Computed values

Within r2SCAN, C on O's site with added F near the interface of amorphous SiO2 on amorphous InGaZnO4 (model 2) (1.9 Å into the amorphous InGaZnO4 from interface 1) (remark: one site in one model; one charge is only metastable; the glass itself may hold the carrier; includes a wider rearrangement of the stack; an unsure charge correction; its depth differs with its charge; the same calculation in HSE06 missed its lab check) is found to have a +5/+1 CTL referenced to the VBM of amorphous InGaZnO4 of 2.30 eV.